DFT results

Formula & Space group & Case & experiment & Functional & Remark & Electron effective mass [m_e] \\
\hline
Na$_{2}$ZnSiO$_{4}$ (sodium zinc orthosilicate) & C222$_{1}$, No. 20 & - & - & LAK & - & 0.43 \\
GeSc$_{2}$Se$_{2}$Te$_{2}$ & Imm2, No. 44 & - & - & GGA-PBE & - & 0.44 \\
Ba3HfSn2O9 & P4/mmm & - & - & r²SCAN & - & 0.27 \\
GeF$_{2}$ (germanium difluoride) & Pnma, No. 62 & +0.75% (001) biaxial strain & - & PBE+D3(BJ) & - & 1.04 \\
H2ZnSO5 & P-1 & -2.4% biaxial strain in the (100) plane & - & GGA-PBEsol & - & 0.48 \\
GaSc5N6 & P-6m2 & +3% uniaxial strain along [0001] & - & r²SCAN & - & 0.58 \\
ordered Si$_{0.5}$Ge$_{0.5}$ & P3m1, No. 156 & shear strain of +2.25% between the [1$\bar{1}$00] and [0001] directions & - & rSCAN & - & 0.23 \\
InAlPSb & P$\bar{4}$m2, No. 115 & - & - & TPSS & doubtful: the gap is so narrow that the bands may be inverted & 0.05 \\
CdZn$_{6}$O$_{7}$ & Imm2, No. 44 & +0.8% (010) biaxial strain & - & DFT-LDA & - & 0.07 \\
Ag$_{2}$MgHgAs$_{2}$S$_{6}$ & P1, No. 1 & uniaxially strained by -1.5% along [100] & - & r²SCAN & - & 0.54 \\
Zn$_{3}$Ga$_{2}$O$_{6}$ & R3m, No. 160 & shear strain of +3% between the [11$\bar{2}$0] and [1$\bar{1}$00] directions & - & GGA-PBE & - & 0.17 \\
MgZnSn$_{2}$O$_{6}$ & R3, No. 146 & under 6 GPa & - & GGA-PBEsol & - & 0.25 \\
Tl$_{2}$CO$_{3}$ (thallium carbonate) & C2/m, No. 12 & +3% (010) biaxial strain & - & AM05 & doubtful & 0.55 \\
Mg$_{3}$SeTe$_{2}$ & C222, No. 21 & - & - & GGA-PBE & - & 0.15 \\
Bi$_{2}$Te$_{2}$Se & - & atomically thin sheet, -0.75% in-plane biaxial strain & - & r²SCAN & - & 0.11 \\
Bi$_{3}$AlO$_{6}$ & Imm2, No. 44 & - & - & GGA-PBEsol & - & 0.79 \\
wurtzite aluminum antimonide & P6$_{3}$mc, No. 186 & +2.25% biaxial strain parallel to (0001), zero out-of-plane strain & unstrained AlSb (zincblende, F-43m): electron mass = 0.39 m_e (X minimum) & MS2 & - & 0.16 \\
ScInGa$_{2}$O$_{6}$ & R3, No. 146 & +0.8% (0001) biaxial strain & - & GGA-PBEsol & - & 0.28 \\
SiO$_{2}$ (silica) & Ima2, No. 46 & +2.25% biaxial strain parallel to (100), zero out-of-plane strain & SiO2 (amorphous): electron mass = 0.5 m_e (film, tunnelling effective mass, thermally grown thin oxide, Fowler-Nordheim tunnelling) & GGA-PBEsol & - & 0.61 \\
Al$_{2}$B$_{2}$N$_{3}$As & Pmm2, No. 25 & using the Al$_{2}$B$_{2}$N$_{3}$P cell parameters & - & rev-vdW-DF2 & - & 0.32 \\
spinel CdY$_{2}$Se$_{4}$ & Fd$\bar{3}$m, No. 227 & shear strain of +2.25% between the [110] and [001] directions & - & GGA-PBEsol & - & 0.14 \\
Sr$_{2}$ScNbO$_{6}$ & I4/m, No. 87 & uniaxially strained by -1.5% along [100] & - & LAK & doubtful: the result may have an error that comes from the set-up or the analysis & 0.86 \\
ordered KCl$_{0.5}$Br$_{0.5}$ & P4/mmm, No. 123 & under 3 GPa & - & RPBE & - & 0.44 \\
HfSi$_{6}$C$_{7}$ & R3m, No. 160 & - & - & GGA-PBEsol & - & 1.02 \\